a (101)-oriented tetragonal Hf5MoRu4 surface (space group P4/mmm) (9.5 Å slab) was studied in vdW-DF-C09, where its density of states within about 0.2 eV of the Fermi level equals 0.613 states/eV per atom. Within DFT-LDA, neutral antisite nickel on the zinc sublattice in cubic MgNi4Zn (space group F-43m) (relative to the pure elements, supercell of 24 atoms) (remark: doubtful: it includes the strain energy of another functional's geometry) is found to have a formation energy of 0.93 eV. Nitrogen substituting for oxygen (next to 2 Sn and 2 Zn) in monoclinic Zn4HfSnO8 (space group P2/m) (substituted fraction x = 1/16) was studied in hybrid DFT (HSE06), where its substitution energy equals 4.87 eV. Within DFT (PBEsol), PdPt11Te6 (space group P1) (far pair) (remark: doubtful: the cells may differ in a second way, such as a distortion that only some of them made, so their differences needn't come from the stated change) is found to have an interaction energy of the pair (negative for attraction) of -0.007 eV. Within DFT (PBEsol), a (110)-oriented monoclinic K2PdF4 surface (space group C2/m) (15.0 Å slab) is found to have an electron affinity of 2.72 eV. Within DFT-LDA, a neutral oxygen interstitial in cubic SrAg5 (space group F-43m) (24-atom supercell, Ag-rich conditions) (remark: doubtful: it includes the strain energy of another functional's geometry) is found to have a formation energy of -2.51 eV. Within r²SCAN+rVV10, a neutral nickel-site vacancy in tetragonal TiNi2Si2 (space group I4/mmm) (periodic cell with 25 atoms) is found to have a density of states within about 0.4 eV of the Fermi level of 0.600 states/eV per atom. A neutral silver-site vacancy in tetragonal AgCuAl3 (space group I4mm) (relative to the pure elements, supercell of 45 atoms) was studied in DFT-LDA (remark: doubtful: it includes the strain energy of another functional's geometry), where its formation energy equals 0.68 eV. Within hybrid DFT (HSE06), chromium substituting for zirconium in rock-salt ZrN (dopant: Cr, 6.25%) (remark: doubtful) is found to have a net spin moment of the cell of 2.679 μB. The (010) surface of Sc3Ta2NbC6 (space group C2/m) (9.5 Å film) was studied in hybrid DFT (HSE06), where its work function equals 3.60 eV. Within PET-OMat-S (machine-learned potential), copper substituting for silver in tetragonal YAgIn5 (space group P4/mmm) (substituted fraction x = 1/4) is found to have a substitution energy of 0.11 eV. a (100)-oriented orthorhombic HfTi2C surface (space group Cmmm) (6.9 Å slab) was studied in DFT (PBEsol), where its density of states within about 0.2 eV of the Fermi level equals 1.112 states/eV per atom. Within PET-OMAD-S (machine-learned potential), In substituting for Ge (12-fold site) in V10Ge7 (space group P-31m) (1 in 14) is found to have a substitution energy of 1.79 eV. Within DFT (PBEsol), the (101) surface of scheelite-type CaMoO4 (space group I41/a) (14.2 Å film) is found to have a surface energy of 0.59 J/m². Within DFT-LDA, a slab cut parallel to the (100) plane of BiAlO3 (with a thickness of about 8 Å, orientation given in the ordered crystal's own axes) is found to have an electron affinity of 3.49 eV. tetragonal TaNbO5 (space group P4/nmm) was studied in RS-DDH, where its median energy of the optical transitions equals 8.733 eV. a (11-20)-oriented rhombohedral PbHfO3 surface (space group R-3) (8.5 Å slab) was studied in DFT (r2SCAN), where its electron affinity equals 2.47 eV. Within r²SCAN+rVV10, the (010) surface of ScCoTiSi2 (space group C2/m) (3.9 Å film) is found to have a work function of 4.18 eV. monoclinic La8Bi2AsP3Te2 (space group C2/m) was studied in HSE12s, where its density of states within about 0.4 eV of the Fermi level equals 0.284 states/eV per atom and its energy of mixing from La4BiAs2Te and La4BiP2Te in the P2/m structure equals 0.698 meV/atom. Within HSE03, tetragonal ZrPdAl5 (space group P4/mmm) is found to have a density of states within about 0.4 eV of the Fermi level of 0.336 states/eV per atom. Within DFT (r2SCAN), a slab cut parallel to the (110) plane of Mg3Ir2Ag (with a thickness of about 11 Å, orientation given in the ordered crystal's own axes) is found to have a calculated band gap of 0.00 eV. Within MACE-MPA-0 (machine-learned potential), orthorhombic Ti4W4Co4NiPt3 (space group Immm) is found to have a shear modulus (Hill average) of 88.76 GPa, a Young's modulus (Hill average) of 236.2 GPa, a highest zone-centre vibration of the computed cell of 257.1 cm⁻¹, an energy of mixing from TiWCoPt and TiWCoNi in the Pmmm structure of 4.306 meV/atom, a Poisson's ratio (Hill average) of 0.331 and a longitudinal speed of sound in a polycrystal of 5.136 km/s. Within DFT (PBEsol), a neutral aluminum-site vacancy in cubic MnFe2Al (space group F-43m) (relative to the pure elements, supercell of 32 atoms) (remark: doubtful) is found to have a formation energy of 3.28 eV. Within DFT-LDA, Cd substituting for Al in NbNi2Al (space group P63/mmc) (1 in 8) is found to have a substitution energy of 1.93 eV. Within hybrid DFT (HSE06), tetragonal Mg2Pd9Au (space group P4/mmm) is found to have a density of states within about 0.4 eV of the Fermi level of 0.644 states/eV per atom. The (110) surface of NbN (space group I41md) (7.1 Å film) was studied in LAK, where its ionization potential equals 2.81 eV. Carbon substituting for boron (5-fold site) in orthorhombic CsB3H8 (space group Cmcm) (substituted fraction x = 1/18) was studied in DFT-LDA, where its net spin moment of the cell equals 1 μB and its largest spin moment on one atom equals 0.490 μB. Within DFT (PBEsol), a (11-20)-oriented rhombohedral FeCoPtNi surface (space group R3m) (3.9 Å slab) is found to have a mean distance to the nearest neighbour of 2.375 Å, a distance between the film's outermost nuclei of 2.717 Å and a shortest distance between two atoms of 2.163 Å. Within PBEsol+DMFT, a neutral titanium-site vacancy in cubic K2TiRuO6 (space group Fm-3m) (periodic cell with 40 atoms) is found to have a largest lasting moment of a d shell in the paramagnet of 0.442 μB and a largest instantaneous moment of a d shell of 1.742 μB. a (001)-oriented monoclinic Ti3V2N4 surface (space group C2/m) (12.4 Å slab) was studied in HSE12s (remark: doubtful: it includes the strain energy of another functional's geometry), where its surface energy equals 2.76 J/m². tetragonal Ti3Mo2Ni (space group P4/mmm) was studied in r²SCAN+rVV10, where its density of states within about 0.4 eV of the Fermi level equals 1.043 states/eV per atom. a (110)-oriented monoclinic CaZnP surface (space group C2/m) (3.7 Å slab) was studied in DFT (r2SCAN), where its mean distance to the nearest neighbour equals 2.525 Å, its distance between the film's outermost nuclei equals 2.877 Å and its shortest distance between two atoms equals 2.363 Å.